Calculated properties

| Crystal | Theory | Remark | Eth (thermochemical, 0 K) [eV] |
|---|---|---|---|
| the gas-phase dissociative ionization e⁻ + BMeI2 → BI2⁺ + CH3 + 2 e⁻ | r²SCAN-D4//ωB97X-D3(BJ) | not checked against measurements | 10.92 |